Simulation summary

formula, space group, case, method, remark, result
α-aluminium oxide, No. 167, "Cl–Ca defect pair (Cl(O)–Ca(Al)), charge +2, spin 1, about C1 symmetry, nucleus: O with 3 Al at 1.85 to 1.93 Å, 1 Ca at 2.09 Å and 1 O at 2.11 Å, 2.11 Å from the atom with the most spin", PBEsol on HSE06 geometries, -, isotropic ¹⁷O HFCC -27.6 MHz; anisotropic part b of the ¹⁷O hyperfine interaction (A∥ = a_iso + 2b) -26.9 MHz; eQV_zz/h at the ¹⁷O nucleus -4.27 MHz; spin density integrated over the atom's Voronoi cell 0.331 electrons
F-decorated Ge dangling bond with three Ge back-bonds near the nitrided GeO2/Ge(001) interface, -, 0.9 Å into the Ge from interface 2, TASK, one site in one model; one charge is only metastable; a lower structure may be missing; the defect moves or rebonds away from this site; the same calculation in HSE06 missed its lab check, (0/-1) charge transition level above the Ge VBM 2.90 eV
single Co adatom on 1 ML pseudomorphic Pd/Cu(100), -, -, r2SCAN+rVV10, "not checked against measurements; a lower route may have been missed; the adatom is partly embedded, or the surface buckles under it; probably depends on the cell's size; the added element's arrangement is assumed", minimum activation energy for surface diffusion by hopping 0.566 eV
reaction Mo((CH3)3CN)2(N(CH3)2)2* → Mo((CH3)3CN)2(CH3NCH2)(N(CH3)2)* + H* on Si-terminated tetragonal MoSi2(112) precovered with 4.8 Cl per nm², -, 1.65 nm² cell, rev-vdW-DF2, "the surface itself rearranges; the layer rearranges into a higher form than its reference, and a lower one may exist", "C-H bond length in the transition state (breaking bond) 1.54 Å; ν_imag of the transition state (magnitude, slab frozen) 658 cm^-1; net atomic Bader charges summed over the adsorbate in the transition state -1.72 e; ΔE_ZPE‡ for the forward reaction -0.11 eV"
rutile germanium oxide, -, "vanadium replacing Ge, charge 0, spin 1/2, about D2h symmetry, nucleus: O with 3 Ge at 1.88 to 1.91 Å, 3.34 Å from the atom with the most spin, mean of 4 alike", PBEsol on HSE06 geometries, -, isotropic ¹⁷O HFCC -0.76 MHz; anisotropic part b of the ¹⁷O hyperfine interaction (A∥ = a_iso + 2b) -0.22 MHz; eQV_zz/h at the ¹⁷O nucleus 7.82 MHz; spin density integrated over the atom's Voronoi cell 0.001 electrons
O interstitial near the SiO2–Si(110) interface, -, "1.2 Å into the Si from interface 2, bonded to 2 Si at charge 0, bonded to 2 Si at charge -2, Fermi level at the VBM of Si, against O2 molecules", HSE06 hybrid DFT, one site in one model; not checked against measurements, ΔH_f (q = 0) -3.49 eV
AlSb (aluminium antimonide), No. 216, "Al-site Zn in the core of the 30° Al-core Shockley partial, Burgers vector 1/6⟨112⟩, line along ⟨110⟩, glide plane (111), core structure: glide set, with its core atoms paired along the line, one defect per 17.5 Å of line", HSE06 on r2SCAN geometries, not checked against measurements, most stable charge state at the dislocation core with the Fermi level at mid-gap -1 e; most stable charge state in the bulk with the Fermi level at mid-gap -1 e
HfO2, Pca21, "F on O's site next to interstitial H, charge -2, at a 3-fold site of O, C1 symmetry, local vibrational mode: the highest of 3", PBEsol at r2SCAN's lattice, -, "ω_harm (96-site cell, 1 k-point) 1698 cm^-1"
amorphous indium gallium zinc oxide with an atomic ratio of In:Ga:Zn = 1:1:2, -, "In atom (bonded to 5 O at 2.08 to 2.23 Å), defect-free, quenched sample 8", r2SCAN meta-GGA, "such values missed their lab check, which had only other elements; a learned potential made the glass", ¹¹⁵In C_Q -233 MHz; electric field gradient asymmetry parameter 0.81
clean Ru(0001), -, "band of the bend of SiH bonded to three Ru (the higher in wavenumber of 2 such; one mode per cell) at the reacting site after the step SiH3(NiPr2) → SiH3* + NiPr2*, 1.0 nm² cell", DFT (PBEsol), not checked against measurements; the product may have lower forms, per-cell infrared absorption intensity for light polarized normal to the surface 0.0 km/mol
cleavage of the Ti–O bond of the titanium silicate cluster model Ti(OSiH3)2(OH)-OSiH3 by HF2⁻ in water, -, "3 further explicit waters, etchant at 1 mol/L, a path on which the metal first binds the new group", ωB97M-V/C-PCM//B3LYP-D4, "this method missed its lab check; the change with temperature is unreliable; rough, as its top isn't a saddle; the metal has fewer neighbors than in many solids, so may react far more easily than its film; the metal may hold too few waters; ωB97M-V's barriers on metals are below measured ones; forms with a further bridge, which can be much lower, were left out", "log₁₀(k_TST/s⁻¹) per bond (80 °C, [etchant] = 1 M) 5.8"
Si2N2O, Cmc21, "vanadium (V, which isn't a vacancy) on Si's site, charge -2, spin 3/2, about C1 symmetry, nucleus: Si with 1 O at 1.65 Å and 3 N at 1.65 to 1.76 Å, 2.99 Å from the atom with the most spin", DD-PBE0 on HSE06 geometries, -, spin density integrated over the atom's Voronoi cell 0.018 electrons
amorphous In-Ga-Zn oxide (In:Ga:Zn = 2:1:2), -, "O atom (bonded to 1 Ga and 2 Zn; 3.04 Å from the defect) at an O vacancy with one H 2.2 Å away (charge -1; as H on metal; the missing O was bonded to 1 In and 3 Zn; the metals nearest to the vacant site are Zn at 1.5 Å, In at 1.9 Å, Zn at 2.4 Å, Zn at 2.5 Å and Zn at 3.7 Å)", HSE06 on r2SCAN geometries, "such values missed their lab check; a learned potential made the glass; metals trap two of the electrons, and in HSE06 such forms are almost never as stable as charge +1", ¹⁷O quadrupole coupling constant (C_Q) 4.86 MHz
reaction Hf(N(CH3)2)4(g) + 9/2 (CH3)3CNH2(g) → HfN(s) + CH3C(CH2)CH3(g) + 4 CH3NCH2(g) + 7/2 HCN(g) + 21/2 CH4(g), -, -, optB88-vdW//rev-vdW-DF2, "this method missed its lab check, putting depositions too far uphill", ΔE_el for the reaction 6.27 eV; reaction free energy at 200 °C with each gas at 1 bar -4.61 eV; reaction free energy at 300 °C with each gas at 1 bar -6.56 eV; reaction free energy at 400 °C with each gas at 1 bar -8.50 eV
N_O-H complex near the amorphous Al2O3/bixbyite In2O3(001) interface, -, 7.2 Å into the bixbyite In2O3 from interface 1, HSE06 hybrid DFT, one site in one model; a metastable level; the passivant doesn't stay bonded at the defect; a nearby site is lower; a lower state of another sort isn't counted; includes a wider rearrangement of the stack; an unsure charge correction; its depth differs with its charge; this method missed its lab check, thermodynamic charge transition level ε(+5/+4) above the valence-band maximum of bixbyite In2O3 1.83 eV
SiF4 adsorbed on Si-terminated Mo3Si(110) with 14.8 × 10¹⁴ atoms/cm² of predeposited Si, -, 1.35 nm² cell, RPBE//rev-vdW-DF2, the same calculation in rev-vdW-DF2 missed its lab check on clean surfaces; the layer has a lower arrangement that the search missed, adsorption energy (negative values indicate binding) 0.12 eV; adsorption energy difference from the bare surface (positive if weaker) 0.02 eV
"Ba,Nb co-doped antipolar orthorhombic Pbca ZrO2 with 6.25% Ba and 12.5% Nb on the cation sites", -, "stress-free, one quasi-random Zr26Nb4Ba2O64 cell", r2SCAN meta-GGA, not checked against measurements, "smallest of the three pseudocubic lattice parameters 5.074 Å; length of the middle pseudocubic axis 5.133 Å; max(a_pc, b_pc, c_pc) 5.301 Å"
amorphous indium gallium zinc oxide with an atomic ratio of In:Ga:Zn = 2:1:1, -, "Zn atom (bonded to 4 O; 3.37 Å from the defect) at an O vacancy holding one H (charge +1; as H on metal; the missing O was bonded to 3 In and 1 Zn; nearest metals In at 2.0 Å, Zn at 2.0 Å, In at 2.3 Å, In at 2.4 Å and Ga at 3.2 Å)", r2SCAN meta-GGA, such values missed their lab check; a learned potential made the glass, ⁶⁷Zn quadrupolar coupling constant C_Q -29.2 MHz; electric field gradient asymmetry parameter 0.45
CoAl (cobalt monoaluminide), No. 221, "in uniaxial strain normal to (110), lateral lattice held", r2SCAN meta-GGA, -, initial uniaxial-strain modulus 402 GPa
cubic yttrium(III) oxide, No. 206, "Hf–F defect pair (Hf(Y)–F(O)), charge -2, spin 1, on the Y site with 6 O at a mean 2.28 Å, about C1 symmetry, nucleus: Y with 5 O at 2.23 to 2.38 Å, with the most spin", r2SCAN on HSE06 geometries, "hardly checked against measurements for such a metal; the orbital term is left out, and may be large; the isotropic part lacks core polarization", isotropic part of the ⁸⁹Y hyperfine tensor -22.5 MHz; anisotropic ⁸⁹Y hyperfine parameter b (A∥ = a + 2b) -2.18 MHz
amorphous indium gallium zinc oxide with an atomic ratio of In:Ga:Zn = 2:3:1, -, "O atom (neighbours Ga at 1.82 Å (which has 4 O), Ga at 1.84 Å (4 O), Zn at 2.09 Å (5 O)), defect-free, quenched sample 5", r2SCAN ΔSCF, not checked against measurements; a learned potential made the glass, ΔE_B(O 1s) with respect to the pristine-film O average 0.12 eV
C_N near the interface of pseudomorphic Al0.25Ga0.75N on GaN(0001), -, "3.6 Å into the Al0.25Ga0.75N from interface 1, the Ga face, (0001), of GaN against Al0.25Ga0.75N", TASK, one site in one model; one charge is only metastable; the same calculation in HSE06 missed its lab check, "E(+1/0) − E_V, with E_V of GaN -0.09 eV"
reactant complex of the gas-phase ligand exchange BHCl2 + BH3 → BH2Cl + BH2Cl, -, singlet, r2SCAN-D4//ωB97X-D3(BJ), not checked against measurements, ΔH(298 K) relative to separated reactants -114.3 kJ/mol
the reactant complex of the gas-phase reaction HfCp2Cl2 + Si(NH2)4 → Hf(NHSi(NH2)3)Cp2Cl + HCl, -, singlet; second reactant: a molecular model of an amino group; surface modeled: silicon nitride, ωB97X-D3(BJ), -, length of the Hf–Cl bond that is cleaved in the reaction 2.59 Å; MBO(Hf–Cl) for the bond broken during the reaction 0.84; length of the H–N bond that is cleaved in the reaction 1.02 Å; MBO(H–N) for the bond broken during the reaction 0.88; Hf-N internuclear distance for the bond formed in going from reactants to products 2.38 Å; MBO of the Hf–N bond that forms in the reaction 0.51
gaseous TeH(OtBu), -, name: (tert-butoxo)hydridotellurium, ωB97X-D3(BJ), -, Hirshfeld charge of the tellurium atom 0.16 e; Hirshfeld (stockholder) charge of the terminal H directly attached to the central Te -0.01 e; q_Hirshfeld(OtBu) -0.15 e
unmodified AlN (10-10) surface, -, "ordered monolayer of the carboxylic acid C7H5F9O2 (R-COOH → RCOO* + H*, R = 1H,1H,2H,2H-perfluorohexyl, H* on a surface anion)", rev-vdW-DF2, "not checked against measurements; a small difference, which magnifies errors", "incremental reaction energy per added molecule (2.16 → 2.59 nm⁻², negative if exothermic) -4.5 eV; incremental reaction energy per added molecule (2.59 → 3.24 nm⁻², negative if exothermic) -5.3 eV"
perovskite BaTiO3 with 1 Zn substituting for Ti and 1 O vacancy per 8 formula units, -, "lowest arrangement found, stress-free, space group Cm, pseudocubic axes a ≤ b ≤ c", DFT (PBEsol), not checked against measurements; includes local shifts around the defects, average polar displacement of Ti along a 0.056 Å; site-averaged Ti polar displacement δ_b 0.056 Å; mean polar off-centring of titanium along the c axis 0.068 Å
BAs (F-43m) with Si on 1.56% of the B sites (5.7×10²⁰ cm⁻³), -, "periodic array of neutral dopants, at the undoped r2SCAN lattice, no spin-orbit coupling", TASK on r2SCAN geometries, the same calculation in HSE06 missed its lab check, "Fermi energy referenced to the VBM 1.723 eV; m*_e,opt 0.316 m0; bare plasma frequency ω_p 1.58 eV"
abstraction reaction RhH(CO)4 + O → Rh(CO)4 + OH in the gas phase, -, -, transition-state theory with Eckart tunneling on ωB97M-V//ωB97X-D3(BJ), "not checked against measurements; a lower saddle may exist; overstated, as the saddle lies below the reactants", log10 of the per-collision reaction probability at 100 °C in the high-pressure limit -1.3; log10 of the per-collision reaction probability at 200 °C in the high-pressure limit -1.5; log10 of the per-collision reaction probability at 300 °C in the high-pressure limit -1.6; log10 of the per-collision reaction probability at 400 °C in the high-pressure limit -1.6
GaP (gallium monophosphide), -, "P self-interstitial, net spin 0 μB at charge +1 and 1 μB at charge 0, in a metastable form at charge +1", r2SCAN + one-dimensional multiphonon theory with HSE06 coupling, "such values missed their lab check badly, and real capture can be far faster", σ_p(T = 300 K) for direct multiphonon capture of a hole at a defect of charge 0 1.6e-15 cm²
Ga3AlP4, No. 215, "F replacing P, an ordered alloy", r2SCAN with HSE06 band edges, -, "ZPL of the conduction-band-to-defect transition (initial charge state +2) 1.16 eV; relaxation energy E_rel (electron capture, initial charge +2) 0.22 eV; mean energy of the phonons coupled to electron capture by a center of charge +2 23 meV; lower-bound estimate of the Huang–Rhys parameter S for electron trapping in charge state +2 9.7; classical energy barrier to non-radiative electron capture by the defect in charge state +2 1.00 eV; luminescence band width at 300 K for capture of an electron by the defect with charge +2 0.26 eV"
GaN (gallium mononitride), -, "Ge–F defect pair (Ge(Ga)–F(N)), net spin 1 μB at charge +2 and 0 μB at charge +1", DD-r2SCAN, one charge is never the lowest (negative U); the pair isn't bound at some charges; such values missed their lab check, "relaxation energy in charge state +2, from the equilibrium geometry of charge state +1 1.01 eV; S (q = +2, from the q = +1 geometry) 29; effective vibrational quantum ħΩ at charge +2 along the generalized coordinate Q between charge states +2 and +1 32 meV; relaxation energy in charge state +1, from the equilibrium geometry of charge state +2 1.04 eV; S (q = +1, from the q = +2 geometry) 29; effective vibrational quantum ħΩ at charge +1 along the generalized coordinate Q between charge states +2 and +1 33 meV"